DFT results

formula; system; functional; remark; isotropic ¹⁷⁷Hf hyperfine coupling a [MHz]; axial ¹⁷⁷Hf hyperfine coupling b (A∥ = a + 2b) [MHz]
monoclinic hafnium oxide; Fᵢ-Nb_Hf pair, charge -2, spin 1, about C1 symmetry, nucleus: Hf with 7 O at 2.01 to 2.27 Å, 3.37 Å from the atom with the most spin; r2SCAN on HSE06 geometries; "hardly checked against measurements for such a metal; the isotropic part lacks core polarization"; 6.59; -0.14